Simulation summary

| crystal | symmetry | system | method | remark | result |
|---|---|---|---|---|---|
| tetragonal La₂MgO₄ | I4/mmm | +0.8% biaxial strain in the (001) plane | LDA (VWN) | doubtful | orientationally averaged effective hole mass (harmonic average) 2.179 m_e |
| hexagonal C₃N₈Sn₃ | P6̄ | at 10 GPa | GGA-PBE | doubtful: the gap is so narrow that the bands may be inverted | orientationally averaged effective hole mass (harmonic average) 0.898 m_e |
| orthorhombic AuRbSe | Cmcm | +1.6% biaxial strain in the (100) plane | PW91 | - | orientationally averaged effective hole mass (harmonic average) 0.917 m_e; elastic strain energy 1.796 meV per atom; direction-averaged in-plane stress σip (positive for tension) 0.506 GPa |
| orthorhombic Ge₂O₆Ti | C222 | - | GGA-PBE | doubtful | orientationally averaged effective hole mass (harmonic average) 3.515 m_e |
| trigonal Ge₂SbScTe₅ | P3m1 | - | rev-vdW-DF2 | - | orientationally averaged effective hole mass (harmonic average) 0.150 m_e |
| O₆Pb₅Sn | - | 2D form | r²SCAN | - | orientationally averaged effective hole mass (harmonic average) 6.552 m_e |
| monoclinic ordered Mg₀.₅Zn₀.₅O | Pm | +2.25% shear strain between [001] and [010] | GLLB-SC | doubtful | orientationally averaged effective hole mass (harmonic average) 0.992 m_e |
| tetragonal ordered SrHf₀.₅Ti₀.₅O₃ | I4/m | -1.5% biaxial strain in the (001) plane | LAK | doubtful | orientationally averaged effective hole mass (harmonic average) 1.998 m_e |
| rhombohedral AgLiNbO₆Ta | R3 | -1% uniaxial strain along [1-100] | GGA-PBEsol | doubtful | orientationally averaged effective hole mass (harmonic average) 1.826 m_e |
| cubic NaTaO3 | Pm-3m | at 8 GPa | GGA-PBE | doubtful | orientationally averaged effective hole mass (harmonic average) 1.511 m_e |
| cubic sodium hexafluoroantimonate (NaSbF₆) | Fm3̄m | - | r²SCAN | doubtful | orientationally averaged effective hole mass (harmonic average) 5.405 m_e |
| tetragonal ordered Hf₀.₇₅Zr₀.₂₅O₂ | P4̄2m | - | revPBE | doubtful | orientationally averaged effective hole mass (harmonic average) 1.253 m_e |